DFT results

Within GW (G₀W₀@r²SCAN), La₁₆Ga₁₅SbO₄₈ (R3̄) (start: r²SCAN) is found to have a computed band gap of 3.6 eV. Hf₃TaN₂ (P2₁/m) was studied in HSE06, where its computed band gap equals 0.0 eV. Within r²SCAN+rVV10, BiTe (bismuth monotelluride) (P3̄m1) is found to have a computed band gap of 0.0 eV. Zn₂GeSiN₄ (Pmn2₁) was studied in HSE06, where its computed band gap equals 3.5 eV.